DFT results

BiSbTe [Pnma] / HSE06 / theoretical least direct gap 0.08 eV / theoretical band gap with spin-orbit coupling 0.00 eV
OsIn₃₁P₃₂ [P4̄3m] / r2SCANh / theoretical band gap 0.00 eV
Cu2InBSe4 [I-4] / HSE06 / energy of the cheapest swap of two unlike atoms 0.77 eV
TaRh [P4/mmm] / PBEsol / shear modulus 96 GPa / Young's modulus 255 GPa